Calculated properties

Calculations on tetragonal CrNi₆Cu (P4/mmm) with r2SCAN yield a mean Bader charge (Cr) of 0.87 e, a mean Bader charge (Ni) of -0.15 e and a mean Bader charge (Cu) of 0.02 e.

Calculations on ScTi2 (Cmcm) with r2SCAN yield a mean Bader charge (Sc) of 1.01 e and a mean Bader charge (Ti) of -0.50 e.

With r2SCAN, we obtain for YAl6 (P4/nbm) a mean Bader charge (Y) of 1.50 e and a mean Bader charge (Al) of -0.15 e.

With r2SCAN, we obtain for monoclinic Sr₂AlS₈O₂₈ (P2₁/c) a mean Bader charge (Sr) of 1.78 e, a mean Bader charge (Al) of 2.63 e, a mean Bader charge (S) of 4.03 e and a mean Bader charge (O) of -1.37 e.

With r2SCAN, we obtain for trigonal Y₆MnSi₂S₁₄ (P3) a mean Bader charge (Y) of 2.05 e, a mean Bader charge (Mn) of 1.22 e, a mean Bader charge (Si) of 2.72 e and a mean Bader charge (S) of -1.36 e.

Calculations on tetragonal V₅CrGa₂ (I4/mmm) with r2SCAN yield a mean Bader charge (V) of 0.41 e, a mean Bader charge (Cr) of -0.40 e and a mean Bader charge (Ga) of -0.84 e.

Calculations on tetragonal SrAu₂InAl (I-4m2) with r2SCAN yield a mean Bader charge (Sr) of 1.45 e, a mean Bader charge (Au) of -1.56 e, a mean Bader charge (In) of 0.40 e and a mean Bader charge (Al) of 1.28 e.

Calculations on orthorhombic Li₂CrO₄·2H₂O (P2₁2₁2₁) with r2SCAN yield a mean Bader charge (Li) of 0.91 e, a mean Bader charge (Cr) of 2.20 e, a mean Bader charge (O) of -1.08 e and a mean Bader charge (H) of 0.62 e.

With r2SCAN, we obtain for orthorhombic La₂MgIn (Pmmm) a mean Bader charge (La) of 0.90 e, a mean Bader charge (Mg) of -0.31 e and a mean Bader charge (In) of -1.49 e.

With r2SCAN, we obtain for monoclinic Sr₂Pd₃Ga₂ (C2/m) a mean Bader charge (Sr) of 1.34 e, a mean Bader charge (Pd) of -0.87 e and a mean Bader charge (Ga) of -0.03 e.

With r2SCAN+rVV10, we obtain for monoclinic KAsSe₂ (Cc) a mean Bader charge (K) of 0.81 e, a mean Bader charge (As) of 0.48 e and a mean Bader charge (Se) of -0.65 e.

Calculations on monoclinic CuVO(SeO₃)₂ (P2₁/c) with r2SCAN+rVV10 yield a mean Bader charge (Cu) of 1.26 e, a mean Bader charge (V) of 2.14 e, a mean Bader charge (Se) of 2.10 e and a mean Bader charge (O) of -1.09 e.

Calculations on tetragonal Mg₅InAl₂ (I4/mcm) with r2SCAN yield a mean Bader charge (Mg) of 1.39 e, a mean Bader charge (In) of -2.67 e and a mean Bader charge (Al) of -2.14 e.

Calculations on Cd2Os2O7 (Fd-3m) with r2SCAN yield a mean Bader charge (Cd) of 1.35 e, a mean Bader charge (Os) of 2.42 e and a mean Bader charge (O) of -1.08 e.

With r2SCAN+rVV10, we obtain for BaSrIrSi (R3m) a mean Bader charge (Ba) of 0.94 e, a mean Bader charge (Sr) of 0.80 e, a mean Bader charge (Ir) of -2.02 e and a mean Bader charge (Si) of 0.28 e.

With r2SCAN, we obtain for tetragonal La₂Ir₃PtGa₄ (P-4m2) a mean Bader charge (La) of 1.66 e, a mean Bader charge (Ir) of -1.34 e, a mean Bader charge (Pt) of -1.01 e and a mean Bader charge (Ga) of 0.43 e.

Calculations on YZn3 (Pnma) with r2SCAN yield a mean Bader charge (Y) of 1.62 e and a mean Bader charge (Zn) of -0.54 e.

Calculations on monoclinic Y₂VO₅ (C2/c) with r2SCAN+U yield a mean Bader charge (Y) of 2.26 e, a mean Bader charge (V) of 2.09 e and a mean Bader charge (O) of -1.32 e.

Calculations on Cr₂AlB₂ MAB phase with r2SCAN yield a mean Bader charge (Cr) of 0.39 e, a mean Bader charge (Al) of 1.60 e and a mean Bader charge (B) of -1.19 e.

With r2SCAN+rVV10, we obtain for Rb2Hg2PdBr8 (C2/m) a mean Bader charge (Rb) of 0.85 e, a mean Bader charge (Hg) of 0.72 e, a mean Bader charge (Pd) of 0.45 e and a mean Bader charge (Br) of -0.45 e.

With r2SCAN+U, we obtain for triclinic Ca₂CuIrO₆ (P-1) a mean Bader charge (Ca) of 1.62 e, a mean Bader charge (Cu) of 1.26 e, a mean Bader charge (Ir) of 2.25 e and a mean Bader charge (O) of -1.13 e.

With r2SCAN, we obtain for monoclinic Ca₂MgPoO₆ (P2₁/c) a mean Bader charge (Ca) of 1.61 e, a mean Bader charge (Mg) of 1.77 e, a mean Bader charge (Po) of 2.99 e and a mean Bader charge (O) of -1.33 e.

With r2SCAN, we obtain for monoclinic V₆C₅ (C2/m) a mean Bader charge (V) of 1.43 e and a mean Bader charge (C) of -1.72 e.

With r2SCAN, we obtain for orthorhombic Ti₆MnCo₅ (Immm) a mean Bader charge (Ti) of 1.30 e, a mean Bader charge (Mn) of -1.20 e and a mean Bader charge (Co) of -1.32 e.